- rhombohedral CsNa2P11 (#155): r2SCAN meta-GGA magnetic moment per atom 0.00 μB/atom
- tetragonal BaW4B4(001) (#121): r2SCAN meta-GGA surface energy per unit area 0.18 J/m²